[r2SCAN shifted to the HSE06 gap] CsMg2Zn2P3 (P-4m2): no(589 nm) = 3.06, refractive index nc at 589 nm = 2.95